Simulation summary

We ran transition-state theory on HSE06-D3(BJ)//r²SCAN+rVV10 on the reaction MoCl5 → MoCl4* + Cl* at a full inhibitor layer of bis(dimethylamino)dimethylsilane (bound by SiMe2(NMe2)2 + H* → SiC4H12N* + C2H7N; 2.0 per nm²) on amorphous TiO₂ with 4.1 OH per 100 Å² of surface (1.46 nm² supercell, gas pressure 10 Pa) (remark: not checked against measurements; its electronic state is in doubt; one patch of a glass that a learned potential made; the adsorbed precursor is ionized, so this holds only at about one per cell; with estimated vibrations) and found that its log10 of the rate constant of the reaction from the adsorbed state in s⁻¹ (400 °C) is 9.6.

When Cp adsorbed on W(110) is calculated with rev-vdW-DF2 (remark: this method missed its lab check), the formation energy (against CH4(g) and H2(g)) is 3.51 eV.

When the Si_DB–F complex (Si back-bonded to Ge, O and Si) close to the interface of the HfO₂/SiO₂ bilayer with Si₀.₅Ge₀.₅(001) fully strained to Si (interface 4: lower (001) face of Si₀.₅Ge₀.₅ abutting SiO₂, 0.4 Å into Si₀.₅Ge₀.₅) is calculated with HISS (remark: one site in one model; the site was built around H, so may be tight; a lower structure may be missing; not checked against measurements), the binding energy (positive if bound) relative to a free F atom (charge 0 before and after) is 6.36 eV, the binding energy (positive if bound) relative to a free F atom (Fermi level at the VBM of Si0.5Ge0.5) is 6.36 eV, the binding energy (positive if bound) relative to a free F atom (Fermi level at mid-gap of Si0.5Ge0.5) is 6.36 eV and the binding energy (positive if bound) relative to a free F atom (Fermi level at the CBM of Si0.5Ge0.5) is 6.22 eV.

We ran optB88-vdW//r²SCAN+rVV10 on tetrakis(dimethylamido)hafnium adsorbed on a full inhibitor layer of 1,3-dimethylimidazol-2-ylidene (bound by IMe + H* → C5H9N2*; 0.8 per nm²) on amorphous HfO₂ with 6.7 OH per 100 Å² of surface (lateral cell area: 1.19 nm²) (remark: not checked against measurements; crowded by its periodic images; one patch of a glass that a learned potential made) and found that its molecular adsorption energy (negative if bound) is -2.13 eV.

We ran r²SCAN+rVV10 on the reaction Si-H + H2 → Si-H + H2 of one molecule with one Si-H bond in hydrogenated amorphous SiCN with 39 atomic percent hydrogen (simulated as Si₃₆N₂₂C₂₈H₅₄) (at one 1.48 Å bond picked as typical, with the attacked Si bonded to 1 H, 1 N and 2 C, and the leaving H to 1 Si, with the molecule beside it, before it reacts) (remark: the glass is a bond-switching model) and found that its Bader charge of the attacked Si is 2.81 e, its Bader charge of the leaving H is -0.67 e, its Bader charge of the molecule's attacking H is 0.01 e and its Bader charge of the transferred H is -0.02 e.

We ran DFT (r2SCAN) on In (space group I4/mmm, No. 139) (body-centred tetragonal structure, in tension along [001], other stresses relaxed) (remark: in r2SCAN the structure is unstable, or nearly so, even before it's strained) and found that its transverse strain (perpendicular to the load and to [100], at 1% tensile strain) is -0.4 %, its transverse strain (perpendicular to the load and to [100], at 2.5% tensile strain) is -1.0 %, its transverse strain (perpendicular to the load and to [100], at 5% tensile strain) is -1.9 %, its transverse strain (perpendicular to the load and to [100], at 7.5% tensile strain) is -2.7 %, its transverse strain (perpendicular to the load and to [100], at 10% tensile strain) is -3.4 % and its transverse strain (perpendicular to the load and to [100], at 12.5% tensile strain) is -4.0 %.

We ran transition-state theory on ωB97M-V//r²SCAN+rVV10 on the reaction Ru(tmm)(CO)3 → Ru(tmm)(CO)2* + CO (Ru(tmm)(CO)3 = tricarbonyl(trimethylenemethane)ruthenium) on amorphous SiO₂ surface with 4.1 F atoms per nm² (1.45 nm² supercell, gas pressure 10 Pa) (remark: r2SCAN+rVV10 missed its lab check on sticking probabilities; a lower path may exist; one patch of a glass that a learned potential made; the slab has a lower form) and found that its Arrhenius activation energy of the reaction from the adsorbed state (250 °C) is 1.95 eV, its log10 of the rate constant of the reaction from the adsorbed state in s⁻¹ (250 °C) is -5.0, its log10 of the reverse rate constant in s⁻¹ (250 °C) is 8.0 and its log10 of the reaction probability per collision (250 °C) is -16.3.

When a C atom (in C5H7O2; bonded to O and 2 C; one of 2 alike) of reacted acetylacetone (enol) (split into C5H7O2 (on In) and H (on O)) on bare bixbyite In2O3(111) (coverage 0.56 per nm²) is calculated with r²SCAN+rVV10 (remark: other products may be lower), the bond length C-O is 1.27 Å, the shortest bond length C-C is 1.41 Å, the longest bond length C-C is 1.50 Å and the height above the adsorbate-free surface's top heavy atom is 1.4 Å.

When a Ga atom (bonded to 4 O at 1.83 to 1.92 Å) in amorphous InGaZnO4 of low density (5.24 g/cm³) (defect-free, quenched sample 7) is calculated with DFT (r2SCAN) (remark: such values missed their lab check; a learned potential made the glass), the quadrupole coupling C_Q of ⁷¹Ga is 20.2 MHz and the field-gradient asymmetry η is 0.62.

We ran r²SCAN+rVV10 on rock salt ZnO with Sr on 16.7% of the cation sites (stress-free, one quasi-random Zn40Sr8O48 cell) (remark: the same calculation in HSE06 missed its lab check) and found that its calculated band gap (counting any defect levels) is 1.79 eV.

When the hcp Ru (112̄3)[11̄00] symmetrical tilt grain boundary containing C (interstitial occupancy, solute areal density of 3.63×10¹⁴ cm⁻²) is calculated with LAK + Landauer transport (remark: the same calculation in r2SCAN missed its lab check on pure metals' clean boundaries; may not be converged), the specific resistance added to the clean boundary's is -0.040 fΩ m², the specific resistance is 0.617 fΩ m², the mean electron reflection probability is 51.9 % and the Landauer conductance per area is 0.8409 ×10¹⁵ S/m².

When CsCl-type LaIn (structure optimized with r2SCAN) is calculated with r²SCAN with spin–orbit coupling (remark: the lattice has imaginary phonons at 295 K in one or more functionals), the mean Fermi velocity is 6.64 ×10⁵ m/s.

We ran LC-ωPBE-D3(BJ)/SMD//B3LYP-D4 on the aqueous cleavage of the Zn-O bond of Zn(OH)(H2O)2-OZn(OH)(H2O)2 (a cluster model of an oxide of In, Ga, Zn or Sn, such as IGZO or ITO) by HF with H3O⁺ (1 M pre-complexed etchant, +3 explicit H2O, new metal-ligand bond forms first) (remark: this method missed its lab check; the change with temperature is unreliable; the metal has fewer neighbors than in many solids, so may react far more easily than its film; the metal may hold too few waters; ωB97M-V's barriers on metals are below measured ones; forms with a further bridge, which can be much lower, were left out) and found that its log10 of the Eyring rate per bond in s⁻¹ (80 °C, 1 mol/L of preassociated etchant) is 7.9.

When bare Al(110) following chlorine adsorption, 6.7 × 10¹⁴ cm⁻² Cl added (lateral cell area of 0.90 nm²) is calculated with RPBE//r²SCAN+rVV10 (remark: r2SCAN+rVV10 missed its lab check on level shifts), the work function is 5.01 eV and the change in work function from the unmodified surface is 0.99 eV.

When an O atom (in O3Ru; bonded to Ru; one of 2 alike) of reacted RuO4 (split into O3Ru (on Ge and Si) and O (on Si)) on Si₀.₅Ge₀.₅(100)(2×1) surface with one hydrogen atom bonded to each end of every dimer (surface coverage 0.82 nm⁻²) is calculated with PBEsol ΔSCF on r²SCAN+rVV10 geometries (remark: not checked against measurements; one random arrangement of the alloy; other products may be lower; less sure, as electrons probably drifted into a level that the hole pulls down), the core-level O 1s binding-energy shift (relative to O bonded to Ru in gaseous RuO4) is -4.21 eV.

We ran HSE06 ΔSCF on r²SCAN+rVV10 geometries on a Si atom (in F3Si; bonded to 3 F, and to N of the surface) of reacted SiF4 (split into F3Si (on Al and N) and F (on Al)) on bare AlN (101̄0) substrate (surface coverage 1.08 nm⁻²) (remark: not checked against measurements; other products may be lower) and found that its core-level Si 2p3/2 binding-energy shift (relative to Si bonded to 4 F in gaseous SiF4) is -2.85 eV.

We ran rev-vdW-DF2 on C₂H₄ on Co/Si-terminated CoSi(100) with 15.4 preadsorbed Si atoms per nm² (simulation cell of 1.17 nm² in the surface plane) (remark: this method missed its lab check on clean surfaces; the surface itself rearranges) and found that its adsorption energy (negative if bound) is -1.79 eV and its change in adsorption energy from the clean surface (positive if weaker) is -0.47 eV.

We ran r²SCAN+rVV10//rev-vdW-DF2 on the Mo/Si-terminated tetragonal MoSi₂(110) surface with an adsorbed NH₃ layer (simulation cell of 1.25 nm² in the surface plane) (remark: not checked against measurements) and found that its mean adsorption energy per adsorbate (negative if bound) (0.8 per nm²) is -1.26 eV and its mean adsorption energy per adsorbate (negative if bound) (3.2 per nm²) is -1.09 eV.

When the silver interstitial in h-BN (space group P6₃/mmc, No. 194) is calculated with r²SCAN+rVV10 (remark: the spin is unsure; a lower state may be missing), the unpaired electrons (charge +1) is 0.0, the unpaired electrons (charge 0) is 1, the unpaired electrons (charge -1) is 0.0 and the local moment on the Ag atom (charge 0, in its PAW sphere) is 0.30 μB.

When a nitrogen-on-oxygen substitution in t-ZrO₂ is calculated with DD-RSH-CAM (remark: an unsure finite-size correction; this method missed its lab check), the transition level above valence band (+5/+4) is 1.89 eV and the transition level below conduction band (+5/+4) is 4.78 eV.

When tetragonal (P42/nmc) Hf0.5Zr0.5O2 with Al on 6.25% of the cation sites and compensating vacancies on 1.56% of the O sites (clamped to the polar phase's (001) plane at -2% biaxial strain, in its own lowest orientation, one quasi-random Hf15Zr15Al2O63 cell) is calculated with r²SCAN+rVV10 (remark: this method missed its lab check; functionals disagree widely), the mean static permittivity (at fixed strain) is 39.2, the static permittivity normal to the film (at fixed strain, with its fourfold axis in the film's plane) is 54.3, the lowest principal static permittivity (at fixed strain) is 18.4, the middle principal static permittivity (at fixed strain) is 43.7 and the highest principal static permittivity (at fixed strain) is 55.5.

When the first transition state in the aqueous cleavage of the Ge-F bond of Ge(OH)3-F by water (3 further explicit waters, in pure water, associative path; at this point: Ge-O forms) is calculated with ωB97M-V/SMD//B3LYP-D4, the Ge-F Wiberg bond order (bond to the leaving group) is 0.60, the intrinsic atomic orbital charge on the central Ge is 1.82 e, the intrinsic atomic orbital charge on the leaving F is -0.59 e and the Ge-O Wiberg bond order (forming bond) is 0.08.

We ran ωB97M-V//ωB97X-D3(BJ) on the gas-phase dissociative ionization e⁻ + SiCl3(NHMe) → SiCl2(NHMe) + Cl⁺ + 2 e⁻ (remark: not checked against measurements) and found that its thermochemical threshold energy at 0 K is 17.82 eV.

We ran r²SCAN+rVV10//rev-vdW-DF2 on gamma-Co₂Zn₁₁ (remark: not checked against measurements) and found that its energy of formation is -0.07 eV per atom.

When a Si atom (in H9NSi3; bonded to 3 H and N) of reacted trisilylamine (rearranged) on bare TiN (100) substrate (surface coverage 0.86 nm⁻²) is calculated with r²SCAN ΔSCF on r²SCAN+rVV10 geometries (remark: its lab check passed, but had no case like this; other products may be lower), the core-level Si 2p3/2 binding energy (from the Fermi level, calibrated to one measured line) is 101.92 eV.

We ran DFT (r2SCAN) on an O atom (bonded to 2 In and 1 Ga; 3.28 Å from the defect) at an O vacancy (charge 0; the missing O was bonded to 3 In; nearest metals In at 1.8 Å, In at 1.8 Å, In at 3.0 Å, In at 3.2 Å and In at 3.5 Å) in amorphous InGaZnO_x (In/Ga/Zn molar ratio 10/1/1) (remark: such values missed their lab check; a learned potential made the glass) and found that its quadrupole coupling C_Q of ¹⁷O is 4.82 MHz and its field-gradient asymmetry η is 0.60.

When the O-transfer step from adsorbed COOH to the Ir(211) surface, COOH* → COH* + O* is calculated with RPBE//rev-vdW-DF2 (remark: not checked against measurements), the reaction energy (each species adsorbed separately) is -0.06 eV.

When the fluorine–fluorine complex (F_N–F_N) in wurtzite GaN (charge +2, C1 symmetry, local vibrational mode: the highest of 2, in a phonon gap) is calculated with DFT (r2SCAN) (remark: its lab check passed, but had no case like this), the harmonic wavenumber is 379 cm-1.

We ran one-shot HSE06 on r²SCAN+rVV10 orbitals and geometries on a free-standing (111) film of 5 cation layers cut from polar orthorhombic (Pca21) Hf0.5Zr0.5O2 (polar axis c, Hf and Zr in alternate planes, with 1 HCl taken up on each face per 45 Å² cell) (remark: this method missed its lab check; sensitive to the arrangement of H; the k-mesh can miss a band edge) and found that its ionisation energy (from the bulk band edge, polarization's positive face) is 8.18 eV and its ionisation energy (from the bulk band edge, polarization's negative face) is 9.78 eV.

We ran LAK on r²SCAN geometries on an In atom (bonded to 4 O and 1 H; to 5 O without the defect; 1.94 Å from the defect) at an O vacancy holding one H (charge +1; as H on metal; the missing O was bonded to 3 In and 1 Ga; nearest metals In at 2.0 Å, In at 2.2 Å, In at 2.3 Å, Ga at 2.8 Å and Zn at 3.2 Å) in amorphous InGaZnO_x (In/Ga/Zn molar ratio 3/1/2) (remark: such values missed their lab check, which had only other elements; a learned potential made the glass) and found that its quadrupole coupling C_Q of ¹¹⁵In is -105 MHz.

We ran CCSD(T)//ωB97X-D3(BJ) on the electron-attachment-induced fragmentation of vapor-phase CuFCl into CuCl⁻ and neutral F (remark: not checked against measurements) and found that its thermochemical threshold energy at 0 K is 2.02 eV.

We ran B3LYP-D4/C-PCM on the third transition state in the aqueous oxidation of the Ge-Si bond of Ge(OSiH3)3-SiH3 (a cluster model of SiGe under its native oxide) by peracetic acid (3 further explicit waters, etchant at 1 mol/L, multistep oxidation; at this point: 2 Ge-O bonds form and O-O breaks) and found that its Ge-Si distance (bond to the leaving group) is 4.801 Å, its magnitude of the imaginary frequency is 430 cm-1, its Ge-O distance (forming bond) is 2.372 Å and its angle between the forming bond and the bond to the leaving group is 142 degrees.